Calculated properties

Within r²SCAN+U, GaNi2OF5 (I41md) is found to have a magnetic moment per atom of 0.0 μB/atom. Within PBE, SnRh3 (P63/mmc) is found to have a magnetic moment per atom of 0.0 μB/atom. Rb2LiMoCl6 (P-6m2) was studied in r²SCAN+U+rVV10, where its magnetic moment per atom equals 0.0 μB/atom. PdCs2Cl6 (Fm-3m) was studied in HSEsol, where its magnetic moment per atom equals 0.0 μB/atom. Within r2SCAN, Pt2Co3Fe3 (P-6m2) is found to have a magnetic moment per atom of 1.9 μB/atom. Within r2SCAN, EuTa2O6 (P4/mmm) is found to have a magnetic moment per atom of 0.0 μB/atom. Ni5Ca (P63mc) was studied in r2SCAN, where its magnetic moment per atom equals 0.4 μB/atom. Sc2Si (Pnma) was studied in r2SCAN, where its magnetic moment per atom equals 0.6 μB/atom. NbCu2KS4 (Ama2) was studied in HSEsol, where its magnetic moment per atom equals 0.0 μB/atom. Cr2AsO6 (P312) was studied in r2SCAN (remark: the magnetic order is undecided), where its magnetic moment per atom equals 0.6 μB/atom. Within r²SCAN+U, K2MnO2 (I4/mmm) is found to have a magnetic moment per atom of 0.0 μB/atom. Within r2SCAN, Ti3SbN (Cmcm) is found to have a magnetic moment per atom of 0.0 μB/atom. ordered Ba0.5Sr0.5F2 (Pmn21) was studied in r2SCAN, where its magnetic moment per atom equals 0.0 μB/atom. Within r2SCAN, H2Si3O6 (P43212) is found to have a magnetic moment per atom of 0.0 μB/atom. Within r²SCANh, Al2ZnS4 (R3m) is found to have a magnetic moment per atom of 0.0 μB/atom. Within r²SCAN+rVV10, Ru4CaCsAs4 (P4/mmm) is found to have a magnetic moment per atom of 0.0 μB/atom. Within r2SCAN, YCaNaF6 (P312) is found to have a magnetic moment per atom of 0.0 μB/atom. Li3H5N2 (P1) was studied in r2SCAN, where its magnetic moment per atom equals 0.0 μB/atom. Within PBE, PbSb2O6 (P-31m) is found to have a magnetic moment per atom of 0.0 μB/atom. Within r²SCAN+rVV10, CuBa2O2Br (R-3m) is found to have a magnetic moment per atom of 0.0 μB/atom. Mn2Na7Cl9F2 (C2/m) was studied in r²SCAN+U, where its magnetic moment per atom equals 0.0 μB/atom. NiYSi2 (Cmcm) was studied in r2SCAN, where its magnetic moment per atom equals 0.0 μB/atom. Na3VCl6 (P-31c) was studied in PBE, where its magnetic moment per atom equals 0.0 μB/atom. Within r²SCAN+rVV10, AuInO2 (P63/mmc) is found to have a magnetic moment per atom of 0.0 μB/atom.